DFT results

formula; case; functional; remark; shift on doping of the fourth-lowest level into which the valence band edge splits (majority spin) [eV]; spectral weight of the fourth-lowest level into which the valence band edge splits (majority spin) [%]
BN in the cubic F-43m structure with 3.12% of the N atoms replaced by Si (2.7×10²¹ cm⁻³); neutral impurities periodically arranged on sites of 3m symmetry, undoped crystal's r2SCAN cell dimensions, no spin-orbit interaction; HSE06 on r²SCAN geometries; "not checked against measurements; another form is close in energy, and other methods may prefer it"; 1.669; 16